formula; space group; case; functional; remark; result
trigonal La3Mg2Ga; P-3m1, no. 164; -; DFT-PBEsol; -; "elastic constant C33 95.36 GPa; elastic constant C44 20.56 GPa; Poisson's ratio (Hill average) 0.259; longitudinal speed of sound in a polycrystal 3.761 km/s; transverse speed of sound in a polycrystal 2.144 km/s; elastic Debye temperature 233.6 K"
trigonal TaTi5C4Si2; P3m1, no. 156; -; DFT-PBEsol; -; "density of states within about 0.4 eV of the Fermi level 0.299 states/eV per atom; shear modulus (Hill average) 146.2 GPa; Young's modulus (Hill average) 355.3 GPa; elastic constant C11 381.1 GPa; elastic constant C12 107.7 GPa; elastic constant C13 128.4 GPa"
Mg2La2Pd; I4/mmm; +3% biaxial strain in the (001) plane; BEEF-vdW; -; volume 28.4 Å³/atom
K2Bi2O2SSe; P4mm; -; rVV10; -; lowest optical phonon at the zone centre (negative if imaginary) -50.14 cm⁻¹
cubic TaRuRhGa; F-43m, no. 216; -; DFT (LDA); without LO-TO splitting; highest zone-center phonon frequency 192 cm-1
hexagonal YPd2Al; P63/mmc, no. 194; sheared by +2.25% between the [11-20] and [1-100] axes; DFT-HSE06; -; "density of states within about 0.2 eV of the Fermi level 0.462 states/eV per atom; energy relative to the unstrained cell 0.327 meV/atom; shear stress 0.459 GPa"
Hf2NbC3; P-3m1; -; AM05; -; density of states within about 0.2 eV of the Fermi level 0.269 states/eV per atom
VMoSi3Ge; Cm; +4.5% biaxial strain in the (100) plane, other dimensions held; PET-MAD-S 1.6 (machine-learned potential); without LO-TO splitting; highest zone-center phonon frequency 378 cm-1
NbPtGa; F-43m; -; DFT-r2SCAN; -; mean electron effective mass 0.15 m_e
Be3CdZn3S7; R3m; -; DFT-PBEsol; -; "elastic constant C13 48.51 GPa; elastic constant C33 172.9 GPa; elastic constant C44 32.18 GPa; Poisson's ratio (Hill average) 0.299; longitudinal speed of sound in a polycrystal 5.894 km/s; transverse speed of sound in a polycrystal 3.158 km/s"
tetragonal CaZnSiTe4; I-4, no. 82; -; SevenNet-0 (machine-learned potential); -; formation energy -0.53 eV/atom
MgMnC2O6; R-3; -1% biaxial strain in the (10-10) plane; DFT-HSE06; -; lowest optical phonon at the zone centre (negative if imaginary) 177.2 cm⁻¹